Within LDA, a two-dimensional crystal of Pd2 S1 Se1 Te2 (P3m1) (1 layer thick) (remark: doubtful) is found to have an electron work function of 5.92 eV.